Task: estimate the PBE+D3(BJ) result for hexagonal ZrMoS4 in P-6m2, no. 187.
Answer: arithmetic mean of the Voigt and Reuss shear moduli 23.73 GPa, polycrystalline Young's modulus (Hill) 61.81 GPa, elastic stiffness c11 159.8 GPa, elastic stiffness c12 70.52 GPa, elastic stiffness c13 9.62 GPa and elastic stiffness c33 57.32 GPa

Task: estimate the MACE-MPA-0 (machine-learned potential) result for TaNbC in P-3m1.
Answer: arithmetic mean of the Voigt and Reuss shear moduli 104.7 GPa, polycrystalline Young's modulus (Hill) 277.0 GPa, elastic stiffness c11 431.8 GPa, elastic stiffness c12 165.5 GPa, elastic stiffness c13 171.6 GPa and elastic stiffness c33 462.1 GPa

Q: What does LDA give for loellingite iron diarsenide (keeping the RuAs2 lattice)?
A: The arithmetic mean of the Voigt and Reuss shear moduli is 93.03 GPa, the polycrystalline Young's modulus (Hill) is 206.8 GPa, the Hill-averaged Poisson ratio is 0.112, the polycrystalline longitudinal sound velocity is 5.527 km/s and the transverse acoustic velocity v_T in polycrystalline form is 3.655 km/s.

Q: What does MACE-MPA-0 (machine-learned potential) give for Li2NbBiO6 in R3?
A: The arithmetic mean of the Voigt and Reuss shear moduli is 29.34 GPa, the polycrystalline Young's modulus (Hill) is 77.86 GPa, the elastic stiffness c11 is 158.3 GPa, the elastic stiffness c12 is 75.31 GPa, the elastic stiffness c13 is 26.52 GPa and the elastic stiffness c33 is 121.5 GPa.

Q: What does MACE-MPA-0 (machine-learned potential) give for trigonal Ga3AlN3Sb in P3m1, no. 156 (remark: doubtful: it relaxed to a cell whose proportions differ from the given one's by over 8%)?
A: The arithmetic mean of the Voigt and Reuss shear moduli is 38.81 GPa, the polycrystalline Young's modulus (Hill) is 102.5 GPa, the elastic stiffness c11 is 162.9 GPa, the elastic stiffness c12 is 56.70 GPa, the elastic stiffness c13 is 68.69 GPa and the elastic stiffness c33 is 147.4 GPa.

Task: estimate the MACE-MPA-0+D3(BJ) (machine-learned potential) result for monoclinic InGa2AlSe6 in Cm, no. 8 (remark: doubtful: it relaxed to a cell whose proportions differ from the given one's by over 8%).
Answer: arithmetic mean of the Voigt and Reuss shear moduli 20.84 GPa, polycrystalline Young's modulus (Hill) 55.54 GPa, Hill-averaged Poisson ratio 0.332, polycrystalline longitudinal sound velocity 3.942 km/s, transverse acoustic velocity v_T in polycrystalline form 1.976 km/s and Debye characteristic temperature from elastic data 230.4 K

Task: estimate the SevenNet-l3i5 (machine-learned potential) result for tetragonal NaYSi2O6 in P4/mmm, no. 123.
Answer: arithmetic mean of the Voigt and Reuss shear moduli 121.7 GPa, polycrystalline Young's modulus (Hill) 307.2 GPa, elastic stiffness c11 325.2 GPa, elastic stiffness c12 146.6 GPa, elastic stiffness c13 172.2 GPa and elastic stiffness c33 305.1 GPa

Q: What does PET-OMat-S (machine-learned potential) give for monoclinic Nb3Pt3SnGeSi2 in Pm, no. 6 (remark: doubtful: it relaxed to a cell whose proportions differ from the given one's by over 8%)?
A: The arithmetic mean of the Voigt and Reuss shear moduli is 47.57 GPa, the polycrystalline Young's modulus (Hill) is 128.2 GPa, the Hill-averaged Poisson ratio is 0.348, the polycrystalline longitudinal sound velocity is 4.393 km/s, the transverse acoustic velocity v_T in polycrystalline form is 2.123 km/s and the Debye characteristic temperature from elastic data is 273.7 K.

Task: estimate the PET-OMat-S (machine-learned potential) result for rhombohedral Li2Ag4PtNi in R-3m, no. 166.
Answer: arithmetic mean of the Voigt and Reuss shear moduli 20.52 GPa, polycrystalline Young's modulus (Hill) 57.14 GPa, elastic stiffness c11 140.6 GPa, elastic stiffness c12 70.63 GPa, elastic stiffness c13 52.13 GPa and elastic stiffness c33 164.4 GPa

Q: What does MACE-MPA-0 (machine-learned potential) give for cubic KAlHf2O6 in Fm-3m, no. 225?
A: The arithmetic mean of the Voigt and Reuss shear moduli is 66.45 GPa, the polycrystalline Young's modulus (Hill) is 172.7 GPa, the elastic stiffness c11 is 305.6 GPa, the elastic stiffness c12 is 62.77 GPa, the elastic stiffness c44 is 43.32 GPa and the Hill-averaged Poisson ratio is 0.300.

Q: What does PBE give for Hg4SSe3 in Pm (remark: doubtful)?
A: The arithmetic mean of the Voigt and Reuss shear moduli is 13.28 GPa, the polycrystalline Young's modulus (Hill) is 36.22 GPa, the Hill-averaged Poisson ratio is 0.364, the polycrystalline longitudinal sound velocity is 2.888 km/s, the transverse acoustic velocity v_T in polycrystalline form is 1.337 km/s and the Debye characteristic temperature from elastic data is 144.4 K.

Task: estimate the SevenNet-0 (machine-learned potential) result for tetragonal RuCo2Ni2Si10 in I4mm, no. 107.
Answer: arithmetic mean of the Voigt and Reuss shear moduli 16.84 GPa, polycrystalline Young's modulus (Hill) 48.72 GPa, elastic stiffness c11 170.9 GPa, elastic stiffness c12 131.0 GPa, elastic stiffness c13 148.2 GPa and elastic stiffness c33 177.3 GPa

Task: estimate the SevenNet-0 (machine-learned potential) result for rhombohedral Sn3Ge4Se4Te3 in R3m, no. 160.
Answer: arithmetic mean of the Voigt and Reuss shear moduli 15.30 GPa, polycrystalline Young's modulus (Hill) 39.93 GPa, elastic stiffness c11 72.15 GPa, elastic stiffness c12 25.08 GPa, elastic stiffness c13 23.47 GPa and elastic stiffness c33 36.52 GPa

Task: estimate the EAM (force field) result for L12 CuAu3.
Answer: arithmetic mean of the Voigt and Reuss shear moduli 37.80 GPa, polycrystalline Young's modulus (Hill) 105.0 GPa, elastic stiffness c11 185.5 GPa, elastic stiffness c12 143.3 GPa, elastic stiffness c44 55.83 GPa and Hill-averaged Poisson ratio 0.389

Q: What does PBEsol give for tetragonal beryllium selenate in I-4, no. 82?
A: The arithmetic mean of the Voigt and Reuss shear moduli is 25.75 GPa, the polycrystalline Young's modulus (Hill) is 59.97 GPa, the elastic stiffness c11 is 68.30 GPa, the elastic stiffness c12 is -11.45 GPa and the elastic stiffness c13 is 25.37 GPa.

Task: estimate the PET-OMat-S (machine-learned potential) result for trigonal Cd4Zn2S3Se3 in P3m1, no. 156.
Answer: arithmetic mean of the Voigt and Reuss shear moduli 18.57 GPa, polycrystalline Young's modulus (Hill) 49.67 GPa, elastic stiffness c11 74.08 GPa, elastic stiffness c12 40.08 GPa, elastic stiffness c13 34.02 GPa and elastic stiffness c33 96.60 GPa

Q: What does PET-OMat-S (machine-learned potential) give for Ni2In2Bi in P3m1?
A: The arithmetic mean of the Voigt and Reuss shear moduli is 10.35 GPa, the polycrystalline Young's modulus (Hill) is 29.62 GPa, the elastic stiffness c11 is 114.1 GPa, the elastic stiffness c12 is 62.88 GPa, the elastic stiffness c13 is 60.98 GPa and the elastic stiffness c33 is 70.73 GPa.

Task: estimate the r2SCAN result for trigonal AlGa2N3 in P-3m1, no. 164.
Answer: arithmetic mean of the Voigt and Reuss shear moduli 179.2 GPa, polycrystalline Young's modulus (Hill) 435.3 GPa, elastic stiffness c11 549.1 GPa, elastic stiffness c12 130.1 GPa and elastic stiffness c13 81.03 GPa

Task: estimate the PET-OMAD-S (machine-learned potential) result for trigonal Ag2W3O9 in P-3m1, no. 164.
Answer: arithmetic mean of the Voigt and Reuss shear moduli 94.93 GPa, polycrystalline Young's modulus (Hill) 251.0 GPa, elastic stiffness c11 355.2 GPa, elastic stiffness c12 150.6 GPa, elastic stiffness c13 198.4 GPa and elastic stiffness c33 308.1 GPa

Q: What does MACE-MPA-0 (machine-learned potential) give for BiRuO3 in R3c?
A: The arithmetic mean of the Voigt and Reuss shear moduli is 36.34 GPa, the polycrystalline Young's modulus (Hill) is 99.27 GPa, the elastic stiffness c11 is 211.4 GPa, the elastic stiffness c12 is 155.1 GPa, the elastic stiffness c13 is 92.58 GPa and the elastic stiffness c33 is 115.9 GPa.

Q: What does r2SCAN give for cubic zinc aluminate in Fd-3m, no. 227 (keeping the ZnGa2O4 lattice)?
A: The arithmetic mean of the Voigt and Reuss shear moduli is 98.33 GPa, the polycrystalline Young's modulus (Hill) is 239.6 GPa, the elastic stiffness c11 is 224.5 GPa, the elastic stiffness c12 is 100.3 GPa and the elastic stiffness c44 is 133.8 GPa.
Measurements on unstrained ZnAl2O4 (gahnite, Fd-3m) find a shear modulus of 95.1 GPa (Voigt-Reuss-Hill average, Brillouin scattering). Measurements on unstrained ZnAl2O4 (spinel, Fd-3m) find a Young's modulus of 242 GPa (ceramic, fully dense), a C11 of 295 GPa (single crystal, 298 K, Brillouin scattering), a C12 of 163 GPa (single crystal, 298 K, Brillouin scattering) and a C44 of 139 GPa (single crystal, 298 K, Brillouin scattering).

Q: What does r2SCAN give for hexagonal diamond silicon?
A: The arithmetic mean of the Voigt and Reuss shear moduli is 67.70 GPa, the polycrystalline Young's modulus (Hill) is 164.7 GPa, the energy relative to the diamond cubic phase is 12.74 meV/atom, the Hill-averaged Poisson ratio is 0.217 and the empirical-model Hv is 10.22 GPa.
Measurements on Si (Fd-3m) find a shear modulus of 65.97 GPa (298 K), a Young's modulus of 169 GPa (along cantilever length) and a Poisson's ratio of 0.28 (298 K). Measurements on Si (diamond, Fd-3m) find a Knoop hardness of 1150 kgf/mm² (300 K).

Task: estimate the PBE result for Ga2NAs in P-4m2.
Answer: arithmetic mean of the Voigt and Reuss shear moduli 45.01 GPa, polycrystalline Young's modulus (Hill) 116.3 GPa, elastic stiffness c11 138.5 GPa, elastic stiffness c12 72.71 GPa, elastic stiffness c13 70.87 GPa and elastic stiffness c33 132.6 GPa

Q: What does PBEsol give for NaGaO2 in Pna21?
A: The arithmetic mean of the Voigt and Reuss shear moduli is 32.86 GPa, the polycrystalline Young's modulus (Hill) is 86.44 GPa, the Hill-averaged Poisson ratio is 0.315, the polycrystalline longitudinal sound velocity is 5.570 km/s and the transverse acoustic velocity v_T in polycrystalline form is 2.894 km/s.